DFT results

Pb2GeSiO6 (No. 2) was studied in r2SCAN, where its computed energy band gap equals 3.2 eV.
Within r2SCAN+U, Ti8O11 (No. 1) is found to have a mean atomic volume of 11 Å³ per atom.
Pb2HgF6 (No. 190) was studied in r2SCAN+rVV10, where its mean atomic volume equals 14 Å³ per atom.
CdP8Te (No. 7) was studied in r2SCAN+rVV10, where its shear modulus equals 15 GPa and its modulus of elasticity in tension equals 39 GPa.
LuCrFeSi2 (No. 129) was studied in r2SCAN, where its mean atomic volume equals 15 Å³ per atom.
Within r2SCAN, KNaSO4 (No. 164) is found to have a magnetic moment of 0.0 μB per atom.
Ta2RuPtSn2 (P-4m2) was studied in r2SCAN, where its magnetic moment equals 0.0 μB per atom.
Within HSE06, CsLuZnS3 (No. 63) is found to have a computed energy band gap of 3.7 eV.
Within r2SCAN+U, Li3Cu2FeO6 (No. 12) is found to have a mean atomic volume of 9 Å³ per atom.
CrAsO4 (No. 109) was studied in PBE0, where its magnetic moment equals 0.0 μB per atom.
Within r2SCAN, Ba2FeH6 (No. 225) is found to have a mass per unit volume of 4.62 g/cc, a decomposition energy ΔEd (compound minus competing phases) of -119 meV/atom and a cohesive energy Ec of 3.07 eV/atom.
Within r2SCAN+U, MnCrRh2O6 (P1) is found to have a site magnetic moment (max.) of 3.47 μB and a magnetization of 0.00 T.